crystal & space group & functional & remark & result \\
\hline
film of Cu$_{3}$Al (100) (Pmmn) on BaTiO$_{3}$ (11$\bar{2}$0) (R3m) & - & r²SCAN+rVV10 with HSE06 band edges & this method failed a lab check: a barrier's change between two metals on one substrate & n-SBH 0.223 eV; p-SBH 3.44 eV \\
Ba3 Bi2 O9 Te1 & P$\bar{3}$c1 & DFT-r2SCAN & - & net magnetic moment μ 0.00 Bohr magnetons per atom \\
HfC on a BP (110) substrate & - & r²SCAN with HSE06 band edges & this method failed a lab check: a barrier's change between two contacts on one III–V crystal; this method failed a lab check: a barrier's change between two nitrides or other such compounds on Si or Ge & n-SBH 1.24 eV; p-SBH 0.708 eV \\
Pa-3 RuS2(100) on Pm-3m PbTiO3(100) & - & r²SCAN+rVV10 & - & interfacial work of separation 1.01 J/m^2; shortest nearest-neighbor distance across the interface 2.56 Å; interface dipole potential step ΔV -0.447 eV \\